Compound, Space group, Case, Theory, Result
CdInAsS, R3m, -, hybrid DFT (HSE06), calculated band gap 0.8 eV
Sr4O3F2, C2/m, "(010) surface, 5.4 Å film", hybrid DFT (HSE06), calculated smallest direct gap 2.476 eV
Pb5Se4Te, I4/mmm, "(110) surface, 12.4 Å film", hybrid DFT (HSE06), ionization energy 4.6 eV
LaRh4Ge2(100), P4_2/mnm, 11.6 Å thick layer, r²SCAN+SOC, density of states within about 0.2 eV of the Fermi level 0.610 states/eV per atom